Calculated properties

| Compound | System | Theory | Remark | Areal density of contacts between oxygen in the film and cobalt in the electrode [per nm²] | Closest O(film)···Co(electrode) contact [Å] | Interatomic distance averaged over O(film)···Co(electrode) contacts [Å] | Areal density of contacts between barium in the film and cobalt in the electrode [per nm²] | Closest Ba(film)···Co(electrode) contact [Å] | Interatomic distance averaged over Ba(film)···Co(electrode) contacts [Å] |
|---|---|---|---|---|---|---|---|---|---|
| (001)-oriented ferroelectric BaTiO3 film (P4mm) sandwiched between short-circuited cobalt-terminated CoAl(001) electrodes | 17 cation planes thick, ending in BaO, CsCl-type CoAl strained to fit the film, abrupt single-domain model, at the interface that the polarization points away from | r2SCAN+rVV10 | not checked against measurements | 6.4 | 1.93 | 1.93 | 31.8 | 2.45 | 3.33 |